Calculated properties

[an optimally tuned hybrid (PBE-based)] BaMo3O10 (barium trimolybdate) (P21/c, No. 14): tuned short-range Hartree–Fock exchange fraction = 20.3 %, mean-square spread of the Wannier orbital chosen for optimal tuning = 1.17 Å²
[an optimally tuned hybrid (PBE-based)] TiSnO4 (P-421m, No. 113): tuned short-range Hartree–Fock exchange fraction = 23.8 %, mean-square spread of the Wannier orbital chosen for optimal tuning = 0.99 Å²
[an optimally tuned hybrid (PBE-based)] SbSiTe3 (R-3, No. 148): tuned short-range Hartree–Fock exchange fraction = 22.3 %, mean-square spread of the Wannier orbital chosen for optimal tuning = 4.92 Å²
[an optimally tuned hybrid (PBE-based)] Rb2SnTe5 (I4/mcm, No. 140): tuned short-range Hartree–Fock exchange fraction = 33.1 %, mean-square spread of the Wannier orbital chosen for optimal tuning = 2.83 Å²
[an optimally tuned hybrid (PBE-based)] SrGeO2 (Pmmn, No. 59): tuned short-range Hartree–Fock exchange fraction = 30.7 %, mean-square spread of the Wannier orbital chosen for optimal tuning = 2.99 Å²
[an optimally tuned hybrid (PBE-based)] Rb2HgSnSe4 (I-42m): tuned short-range Hartree–Fock exchange fraction = 31.2 %, mean-square spread of the Wannier orbital chosen for optimal tuning = 2.52 Å²
[an optimally tuned hybrid (PBE-based)] ordered Ge0.5Si0.5O2 (P3121, No. 152): tuned short-range Hartree–Fock exchange fraction = 34.9 %, mean-square spread of the Wannier orbital chosen for optimal tuning = 1.43 Å²
[an optimally tuned hybrid (PBE-based)] Na3ReN3 (P21/c, No. 14): tuned short-range Hartree–Fock exchange fraction = 26.9 %, mean-square spread of the Wannier orbital chosen for optimal tuning = 5.05 Å²